Computed values

crystal & space group & system & theory & remark & classical capture barrier from the configuration-coordinate curves (hole capture at charge 0) [eV] & Marcus capture barrier (hole capture at charge 0) [eV] \\
\hline
monoclinic hafnium dioxide & P2₁/c, #14 & vacancy–tin complex (V_O–Sn_Hf), O site surrounded by 3 Hf atoms averaging 2.08 Å away, m_tot(q = +1) = 1 μB, m_tot(q = 0) = 0 μB & HSE06 & one charge is never the lowest (negative U); the host also self-traps holes; such barriers missed their lab check, and real ones can be far lower & 0.47 & 0.35 \\